Simulation summary

According to PET-OMAD-S (machine-learned potential), Ga₅P₃Sb₂ in R3m, rhombohedral has an elastic constant C44 of 32.06 GPa, a Poisson's ratio (Hill average) of 0.271, a Vickers hardness (empirical estimate) of 5.290 GPa, a longitudinal speed of sound in a polycrystal of 4.772 km/s, a transverse speed of sound in a polycrystal of 2.674 km/s and an elastic Debye temperature of 310.6 K.
At the PET-MAD-S 1.6 (machine-learned potential) level, Ga₆As₅Sb in P3m1, trigonal shows an elastic constant C44 of 32.05 GPa, a Poisson's ratio (Hill average) of 0.240, a Vickers hardness (empirical estimate) of 5.778 GPa, a longitudinal speed of sound in a polycrystal of 4.591 km/s, a transverse speed of sound in a polycrystal of 2.684 km/s and an elastic Debye temperature of 307.9 K.
According to PET-OMat-S (machine-learned potential), LaCuSb in P6₃/mmc, hexagonal has an elastic constant C44 of 51.66 GPa, a Poisson's ratio (Hill average) of 0.253, a longitudinal speed of sound in a polycrystal of 4.229 km/s, a transverse speed of sound in a polycrystal of 2.432 km/s and an elastic Debye temperature of 275.8 K.
At the Stillinger-Weber (force field) level, Zn₆SeTe₅ in R3, rhombohedral shows an elastic constant C44 of 21.39 GPa, a Poisson's ratio (Hill average) of 0.327, a longitudinal speed of sound in a polycrystal of 4.042 km/s, a transverse speed of sound in a polycrystal of 2.050 km/s and an elastic Debye temperature of 227.1 K.
At the DFT-PBEsol level, CdHg₆Te₇ in R3m, rhombohedral shows an elastic constant C44 of 12.21 GPa, a Poisson's ratio (Hill average) of 0.349, a longitudinal speed of sound in a polycrystal of 2.826 km/s, a transverse speed of sound in a polycrystal of 1.362 km/s and an elastic Debye temperature of 140.1 K.
At the PET-OMat-S (machine-learned potential) level, Sr₄Au₂N in I4/mmm, tetragonal shows an elastic constant C44 of 11.63 GPa, a Poisson's ratio (Hill average) of 0.306, a longitudinal speed of sound in a polycrystal of 3.104 km/s, a transverse speed of sound in a polycrystal of 1.642 km/s and an elastic Debye temperature of 175.5 K.
According to PET-MAD-S 1.6 (machine-learned potential), LaAgN in P4/nmm has an elastic constant C44 of 40.16 GPa, a Poisson's ratio (Hill average) of 0.269, a longitudinal speed of sound in a polycrystal of 4.459 km/s, a transverse speed of sound in a polycrystal of 2.508 km/s and an elastic Debye temperature of 314.4 K.
At the PET-OMat-S (machine-learned potential) level, Ca3Al in Pm-3m shows an elastic constant C44 of 22.31 GPa and a Poisson's ratio (Hill average) of 0.312.
According to SevenNet-l3i5 (machine-learned potential), AgLuZn in P-62m (remark: doubtful: it relaxed to a cell whose proportions differ from the given one's by over 8%) has an elastic constant C44 of 26.97 GPa, a Poisson's ratio (Hill average) of 0.380, a longitudinal speed of sound in a polycrystal of 3.289 km/s, a transverse speed of sound in a polycrystal of 1.446 km/s and an elastic Debye temperature of 178.7 K.
According to DFT-r2SCAN, InNiBi in F4̄3m, cubic has an elastic constant C44 of 21.77 GPa, a Poisson's ratio (Hill average) of 0.343, a longitudinal speed of sound in a polycrystal of 3.514 km/s, a transverse speed of sound in a polycrystal of 1.719 km/s and an elastic Debye temperature of 206.1 K.
At the DFT-HSE06 level, ScCuCoGa in F-43m (remark: doubtful: a missing or small moment may come from starting with too little spin, or none) shows an elastic constant C44 of 71.50 GPa.
According to DFT-PBEsol, Ba₂Zn₂AsSbF₂ in P4mm, tetragonal has an elastic constant C44 of 22.97 GPa, a Poisson's ratio (Hill average) of 0.300, a longitudinal speed of sound in a polycrystal of 3.691 km/s, a transverse speed of sound in a polycrystal of 1.972 km/s and an elastic Debye temperature of 234.1 K.
According to SOGGA, RuPdP in F4̄3m, cubic has an elastic constant C44 of 63.30 GPa, a Poisson's ratio (Hill average) of 0.325, a longitudinal speed of sound in a polycrystal of 6.301 km/s, a transverse speed of sound in a polycrystal of 3.207 km/s and an elastic Debye temperature of 444.5 K.
At the SevenNet-0 (machine-learned potential) level, MnGaSi in I4/mmm, tetragonal shows an elastic constant C44 of 49.14 GPa, a Poisson's ratio (Hill average) of 0.365, a longitudinal speed of sound in a polycrystal of 6.086 km/s, a transverse speed of sound in a polycrystal of 2.804 km/s and an elastic Debye temperature of 394.0 K.
At the SevenNet-0 (machine-learned potential) level, MgCd4O5 in I4/m shows an elastic constant C44 of 55.23 GPa, a Poisson's ratio (Hill average) of 0.346, a longitudinal speed of sound in a polycrystal of 5.285 km/s, a transverse speed of sound in a polycrystal of 2.567 km/s and an elastic Debye temperature of 365.7 K.
According to PET-OMat-S (machine-learned potential), Y₄MoAl₃ in I4/mmm, tetragonal has an elastic constant C44 of 54.26 GPa, a Poisson's ratio (Hill average) of 0.296, a longitudinal speed of sound in a polycrystal of 4.787 km/s, a transverse speed of sound in a polycrystal of 2.578 km/s and an elastic Debye temperature of 300.6 K.